Computed values

compound & functional & remark & result \\
\hline
GaAs (100) contacted by CoSi2 & DFT (r2SCAN) & - & interfacial energy per unit area (γ_int) 1.58 J m-2 \\
CdTe0.25S0.75/GaSb interface on GaSb(110) & HSE06 with spin–orbit coupling & - & valence-band edge of CdTe0.25S0.75 above that of GaSb -1.36 eV; calculated energy gap of CdTe0.25S0.75 1.35 eV; calculated energy gap of GaSb 0.593 eV \\
WSi2N4/W0.75Mo0.25S2 heterobilayer & r2SCAN+rVV10 & - & binding energy between the layers 20.5 meV/Å^2; separation between the two sheets 3.36 Å; interface dipole -0.114 eV \\
PdAs2 (100) [Pa-3]/Ag2ZnSnS4 (110) [I-42m], fit 2 & r2SCAN+rVV10 with HSE06 band edges & this method failed a lab check: a barrier's change between two metals on one substrate & electron Schottky barrier 0.000629 eV; hole Schottky barrier 1.32 eV \\
P63/mmc BN(0001) on P63/mmc MoS2(0001) & r2SCAN+rVV10 with HSE06 band edges & - & valence-band edge of BN above that of MoS2 -0.550 eV; conduction-band edge of BN above that of MoS2 3.52 eV \\
PrAlO3 (01-12) [R-3c] on As2Te3 (001) [C2/m] & r2SCAN+rVV10 & - & minimum atom–atom distance between film and substrate 1.72 Å \\
Ge (111) [Fd-3m]/CrGeTe3 (0001) [R-3] junction & r2SCAN+rVV10 with HSE06 band edges & - & valence-band edge of Ge above that of CrGeTe3 0.422 eV \\
LaInO3 (001) [Pnma]/PbZrO3 (100) [Pbam] junction & r2SCAN+rVV10 with HSE06 band edges & - & valence-band edge of LaInO3 above that of PbZrO3 -1.45 eV; conduction-band edge of LaInO3 above that of PbZrO3 -0.636 eV \\
TiSb2 (101) [I4/mcm] on Ca (111) [Fm-3m] & r2SCAN+rVV10 & - & work per unit area to separate the interface into two free surfaces 1.97 J m-2; minimum atom–atom distance between film and substrate 2.97 Å; contact potential difference Φ(TiSb2) − Φ(Ca) 1.12 eV \\
R-3m NaTmS2(10-14) on I-42d CuInSe2(110) & r2SCAN+rVV10 with HSE06 band edges & 4f levels left out & valence-band edge of NaTmS2 above that of CuInSe2 -1.38 eV; conduction-band edge of NaTmS2 above that of CuInSe2 1.04 eV \\
Re (0001) [P63/mmc]/BiNbO4 (010) [Pnna] & r2SCAN+rVV10 with HSE06 band edges & this method failed a lab check: a barrier's change between two metals on one substrate & electron Schottky barrier 1.34 eV; hole Schottky barrier 2.80 eV \\
BN (0001) [P63/mmc]/CuGaSe2 (110) [I-42d] junction, fit 3 & r2SCAN+rVV10 with HSE06 band edges & - & valence-band edge of BN above that of CuGaSe2 -1.64 eV; conduction-band edge of BN above that of CuGaSe2 2.51 eV \\
Sb on AlGaSb2(001) & DFT (r2SCAN) & - & interfacial energy per unit area (γ_int) 0.686 J m-2 \\
Mg(OH)2/MoSe2 heterobilayer & HSE06 with r2SCAN's spin-orbit shift & - & calculated energy gap of MoSe2 1.79 eV; calculated energy gap of Mg(OH)2 4.69 eV \\
HfSi (110) [Pnma] on Cu (100) [Fm-3m], fit 3 & r2SCAN+rVV10 & - & work per unit area to separate the interface into two free surfaces 2.94 J m-2; minimum atom–atom distance between film and substrate 2.35 Å; contact potential difference Φ(HfSi) − Φ(Cu) -0.518 eV \\
Fm-3m LaMg3(111) on Pbcn W2C(010) & r2SCAN+rVV10 & - & work per unit area to separate the interface into two free surfaces 3.93 J m-2; minimum atom–atom distance between film and substrate 2.24 Å \\
NdSe (100) [Fm-3m]/CdSiAs2 (110) [I-42d], fit 2 & r2SCAN+rVV10 with HSE06 band edges & this method failed a lab check: a barrier's change between two metals on one substrate; 4f levels left out & electron Schottky barrier 0.520 eV; hole Schottky barrier 0.934 eV \\
GaP0.75As0.25/GaP0.375As0.625 interface on AlAs(001) & HSE06 with spin–orbit coupling & - & conduction-band edge of GaP0.375As0.625 above that of GaP0.75As0.25 0.0488 eV; valence-band edge of GaP0.75As0.25 above that of GaP0.375As0.625 -0.0897 eV; calculated energy gap of GaP0.75As0.25 1.61 eV; calculated energy gap of GaP0.375As0.625 1.57 eV \\
Pm-3m PdCu3(110) on Ia-3 In2O3(110) & r2SCAN+rVV10 with HSE06 band edges & this method failed a lab check: a barrier's change between two metals on one substrate & electron Schottky barrier 5.4e-05 eV; hole Schottky barrier 2.60 eV \\
Pm-3m LiTl(110) on Ia-3 La2O3(110) & r2SCAN+rVV10 & this method failed a lab check: work of separation & work per unit area to separate the interface into two free surfaces 1.11 J m-2 \\
Pd (111) [Fm-3m] on CuNbO3 (021) [C2/m] & r2SCAN+rVV10 & - & minimum atom–atom distance between film and substrate 2.07 Å; interface dipole -0.0554 eV \\
Fm-3m CaF2(111) on Fddd Ag2SO4(001) & r2SCAN+rVV10 with HSE06 band edges & - & valence-band edge of CaF2 above that of Ag2SO4 -3.01 eV; conduction-band edge of CaF2 above that of Ag2SO4 3.32 eV \\
P4/nmm LaOCl(001) on P63/mmc CaIn2P2(0001) & r2SCAN+rVV10 & - & work per unit area to separate the interface into two free surfaces 0.510 J m-2; minimum atom–atom distance between film and substrate 2.67 Å; interface dipole -0.305 eV \\
La2O2S (01-11) [P-3m1] on SnO2 (100) [P42/mnm] & r2SCAN+rVV10 & - & work per unit area to separate the interface into two free surfaces 0.878 J m-2; minimum atom–atom distance between film and substrate 2.02 Å; interface dipole -1.26 eV \\